Calculated properties

Task: estimate the GGA-PBEsol result for intermetallic NbTa2Fe3 (space group P4/mmm, no. 123).
Answer: magnetic moment 0.44 μ_B/atom